DFT results

crystal & symmetry & functional & result \\
\hline
CsZnScSe$_3$ & Cmcm, No. 63 & r2SCAN+rVV10 & electron effective mass for density of states calculations 2.8 m₀; conduction-band effective DOS at 300 K 1.2e+20 per cm³; splitting between the lowest and second-lowest conduction bands 0.03 eV; hole eff. mass 0.58 m₀; valence band DOS mass 1.0 m₀; N$_V$ (300 K) 2.6e+19 per cm³ \\
Y2Rh2Pd & P4/mbm & r2SCAN & ε″ (interband, 0.5 eV) 34; ε″ (interband, 0.75 eV) 37; ε″ (interband, 1 eV) 32; ε″ (interband, 1.25 eV) 28; ε″ (interband, 1.5 eV) 29; ε″ (interband, 2 eV) 28 \\